Calculated properties

* C₁₄H₁₅NO₃S (P2₁): r2SCAN + spin-orbit coupling SOC-induced valence-band spin splitting 0.00 meV, conduction-band spin splitting 0.00 meV
* NaZnSiO3(OH) (P212121): r2SCAN + spin-orbit coupling SOC-induced valence-band spin splitting 0.00 meV, conduction-band spin splitting 0.00 meV
* Na₃GaBr₄ (Cmmm): r2SCAN + spin-orbit coupling SOC-induced valence-band spin splitting 0.00 meV, valence-band linear Rashba/Dresselhaus spin-splitting coefficient 0.00 eV Å, conduction-band spin splitting 0.00 meV, conduction-band spin-splitting constant α 0.00 eV Å
* yellow HgI₂ (Cmc2₁): r2SCAN + spin-orbit coupling SOC-induced valence-band spin splitting 2 meV, conduction-band spin splitting 10 meV, conduction-band spin-splitting constant α 0.18 eV Å
* ZnSnSi₄O₁₀ (P4/ncc): r2SCAN + spin-orbit coupling SOC-induced valence-band spin splitting 0.00 meV, valence-band linear Rashba/Dresselhaus spin-splitting coefficient 0.00 eV Å, conduction-band spin splitting 0.00 meV, conduction-band spin-splitting constant α 0.00 eV Å
* RbMgBi (P4/nmm): r2SCAN + spin-orbit coupling SOC-induced valence-band spin splitting 0.00 meV, valence-band linear Rashba/Dresselhaus spin-splitting coefficient 0.00 eV Å, conduction-band spin splitting 0.00 meV, conduction-band spin-splitting constant α 0.00 eV Å
* LiNbSiO5 (C2/c): r2SCAN + spin-orbit coupling SOC-induced valence-band spin splitting 0.00 meV, valence-band linear Rashba/Dresselhaus spin-splitting coefficient 0.00 eV Å, conduction-band spin splitting 0.00 meV, conduction-band spin-splitting constant α 0.00 eV Å
* GaPaF6 (Fm-3m): r2SCAN + spin-orbit coupling SOC-induced valence-band spin splitting 0.00 meV, valence-band linear Rashba/Dresselhaus spin-splitting coefficient 0.00 eV Å, conduction-band spin splitting 0.00 meV, conduction-band spin-splitting constant α 0.00 eV Å
* VO(AsO4) (P21/c): r2SCAN + spin-orbit coupling SOC-induced valence-band spin splitting 0.00 meV, valence-band linear Rashba/Dresselhaus spin-splitting coefficient 0.00 eV Å, conduction-band spin splitting 0.00 meV, conduction-band spin-splitting constant α 0.00 eV Å
* C₁₃H₁₃Cl₂NO (P2₁): r2SCAN + spin-orbit coupling SOC-induced valence-band spin splitting 0.00 meV, conduction-band spin splitting 0.00 meV
* Cs3K2TlBr6 (C2/m): r2SCAN + spin-orbit coupling SOC-induced valence-band spin splitting 0.00 meV, valence-band linear Rashba/Dresselhaus spin-splitting coefficient 0.00 eV Å, conduction-band spin splitting 0.00 meV, conduction-band spin-splitting constant α 0.00 eV Å
* HfGeTe₃ (Pnma): r2SCAN + spin-orbit coupling SOC-induced valence-band spin splitting 0.00 meV, valence-band linear Rashba/Dresselhaus spin-splitting coefficient 0.00 eV Å, conduction-band spin splitting 0.00 meV, conduction-band spin-splitting constant α 0.00 eV Å
* Ca₂Ta₂O₇ (P2₁): r2SCAN + spin-orbit coupling SOC-induced valence-band spin splitting 0.00 meV, conduction-band spin splitting 0.00 meV, conduction-band spin-splitting constant α 0.13 eV Å
* Rb₂TlBi (P2₁/m): r2SCAN + spin-orbit coupling SOC-induced valence-band spin splitting 0.00 meV, valence-band linear Rashba/Dresselhaus spin-splitting coefficient 0.00 eV Å, conduction-band spin splitting 0.00 meV, conduction-band spin-splitting constant α 0.00 eV Å
* Na₃Mg₂P₅O₁₆ (P2/c): r2SCAN + spin-orbit coupling SOC-induced valence-band spin splitting 0.00 meV, valence-band linear Rashba/Dresselhaus spin-splitting coefficient 0.00 eV Å, conduction-band spin splitting 0.00 meV, conduction-band spin-splitting constant α 0.00 eV Å
* Ca5In2P6 (Pbam): r2SCAN + spin-orbit coupling SOC-induced valence-band spin splitting 0.00 meV, valence-band linear Rashba/Dresselhaus spin-splitting coefficient 0.00 eV Å, conduction-band spin splitting 0.00 meV, conduction-band spin-splitting constant α 0.00 eV Å